First-principles data

formula, space group, system, method, lattice constant a [Å], lattice parameter c [Å], calculated density [g/cc], average nearest-neighbor distance [Å], shortest Ta nearest-neighbour distance [Å], maximum distance from Ta to its first-shell neighbors [Å]
TaNbS3Se, "P3m1, no. 156", +0.8% biaxial strain in the (0001) plane, PBE+D3(BJ), 3.358, 12.07, 6.325, 2.493, 2.462, 2.602